Computed values

| formula | symmetry | method | volume [Å³ per atom] |
|---|---|---|---|
| AuBiO3 | Pbcm | r2SCAN | 14.8 |